Simulation summary

According to DFT (r2SCAN), NaCl-type barium monotelluride has a shear modulus (Hill average) of 17.98 GPa, a Young's modulus (Hill average) of 45.13 GPa, an elastic constant C11 of 72.97 GPa, an elastic constant C12 of 9.60 GPa, an elastic constant C44 of 12.07 GPa and a Poisson's ratio (Hill average) of 0.255.
According to SevenNet-0 (machine-learned potential), Sn3PbO8 (Pm) has a shear modulus (Hill average) of 43.88 GPa, a Young's modulus (Hill average) of 114.5 GPa, a highest zone-centre vibration of the computed cell of 595.8 cm⁻¹, an energy of mixing from PbO2 and SnO2 in the Pnma structure of 12.56 meV/atom, a Poisson's ratio (Hill average) of 0.305 and a longitudinal speed of sound in a polycrystal of 4.542 km/s.
At the DFT (PBEsol) level, orthorhombic Pb2Ti3ZrO4 (#38) (remark: doubtful) shows a shear modulus (Hill average) of 46.76 GPa, a Young's modulus (Hill average) of 119.4 GPa, a highest zone-centre vibration of the computed cell of 593.9 cm⁻¹, an energy of mixing from Zr2PbO2 and Ti2PbO2 in the I4/mmm structure of 9.545 meV/atom, a Poisson's ratio (Hill average) of 0.277 and a longitudinal speed of sound in a polycrystal of 4.348 km/s.
According to DFT (PBEsol), rhombohedral In7NAs6 (#146) has a shear modulus (Hill average) of 27.40 GPa, a Young's modulus (Hill average) of 71.69 GPa, an elastic constant C11 of 104.8 GPa, an elastic constant C12 of 43.87 GPa, an elastic constant C13 of 37.50 GPa and an elastic constant C33 of 113.1 GPa.
According to SevenNet-0 (machine-learned potential), hexagonal Al5NiSc3 (#189) has a shear modulus (Hill average) of 35.30 GPa, a Young's modulus (Hill average) of 93.89 GPa, an elastic constant C11 of 137.6 GPa, an elastic constant C12 of 74.50 GPa, an elastic constant C13 of 71.26 GPa and an elastic constant C33 of 120.7 GPa.
According to PET-OMAD-S (machine-learned potential), orthorhombic AlZn2Cu (#25) has a shear modulus (Hill average) of 31.18 GPa, a Young's modulus (Hill average) of 84.46 GPa, a Poisson's ratio (Hill average) of 0.354, a longitudinal speed of sound in a polycrystal of 4.510 km/s, a transverse speed of sound in a polycrystal of 2.143 km/s and an elastic Debye temperature of 301.2 K.
At the DFT (PBEsol) level, orthorhombic Li2K2SeS (#74) shows a shear modulus (Hill average) of 17.46 GPa, a Young's modulus (Hill average) of 43.30 GPa, a highest zone-centre vibration of the computed cell of 393.9 cm⁻¹, an energy of mixing from KLiSe and KLiS in the P4/nmm structure of 4.377 meV/atom, a Poisson's ratio (Hill average) of 0.240 and a longitudinal speed of sound in a polycrystal of 4.515 km/s.
According to MACE-MPA-0+D3(BJ) (machine-learned potential), monoclinic Al2Sc2GeO8 (#12) has a shear modulus (Hill average) of 70.78 GPa, a Young's modulus (Hill average) of 184.6 GPa, a highest zone-centre vibration of the computed cell of 772.4 cm⁻¹, a Poisson's ratio (Hill average) of 0.304, a longitudinal speed of sound in a polycrystal of 7.757 km/s and a transverse speed of sound in a polycrystal of 4.114 km/s.
According to MACE-MPA-0 (machine-learned potential), cubic AgBa2As (#225) has a shear modulus (Hill average) of 12.88 GPa, a Young's modulus (Hill average) of 33.23 GPa, an elastic constant C11 of 47.36 GPa, an elastic constant C12 of 15.92 GPa, an elastic constant C44 of 11.27 GPa and a Poisson's ratio (Hill average) of 0.290.
At the PET-OMat-S (machine-learned potential) level, tetragonal RbMg4P2Bi (#123) shows a shear modulus (Hill average) of 8.39 GPa, a Young's modulus (Hill average) of 22.62 GPa, an elastic constant C11 of 69.08 GPa, an elastic constant C12 of 13.37 GPa, an elastic constant C13 of 8.77 GPa and an elastic constant C33 of 35.45 GPa.
At the SevenNet-l3i5 (machine-learned potential) level, orthorhombic InCr2B2 (#65) shows a shear modulus (Hill average) of 53.29 GPa, a Young's modulus (Hill average) of 144.7 GPa, a Poisson's ratio (Hill average) of 0.357, a longitudinal speed of sound in a polycrystal of 5.842 km/s, a transverse speed of sound in a polycrystal of 2.752 km/s and an elastic Debye temperature of 410.3 K.
At the MACE-MPA-0 (machine-learned potential) level, monoclinic BiAg3Se4 (#12) shows a shear modulus (Hill average) of 11.32 GPa, a Young's modulus (Hill average) of 31.49 GPa, a Poisson's ratio (Hill average) of 0.391, a longitudinal speed of sound in a polycrystal of 2.926 km/s, a transverse speed of sound in a polycrystal of 1.237 km/s and an elastic Debye temperature of 144.7 K.